Compound	Space group	Case	Functional	Remark	Result	expt.
IrNi2Ge4	R-3m	-	vdW-DF2	-	electronic DOS in a window of about ±0.2 eV centered on the Fermi energy 0.348 states/eV per atom	-
ScInBiO2	I4mm	biaxially strained by +2.4% in the (001) plane	rMS-RPBEl	-	average volume per atom 19.4 Å3/atom	-
SrPtTe	I41md	-	DFT-PBEsol	-	average volume per atom 26.2 Å3/atom	-
orthorhombic calcium fluoride	-	-	DFT-HSE06	doubtful: it includes the strain energy of another functional's geometry	ΔH_f -4.03 eV atom⁻¹	CaF2 (fluorite, Fm-3m): formation enthalpy = -1219.6 kJ/mol, or -4.2134 eV/atom (298 K)